Calculated properties

Formula	Case	Functional	Remark	Adsorption energy for molecular (undissociated) adsorption, negative if favorable [eV]
methylated amorphous SiO₂ with 2.8 Si-CH₃/nm² and 1.4 OH/nm² (model of SiOCH)	MoCl5 adsorbed on a full inhibitor layer of (dimethylamino)trimethylsilane (bound by SiMe3(NMe2) + H* → SiC3H9* + C2H7N; 0.7 per nm²), 1.45 nm² of surface per supercell	r²SCAN+rVV10	not checked against measurements; one patch of a glass that a learned potential made; the slab may have a lower form	-0.55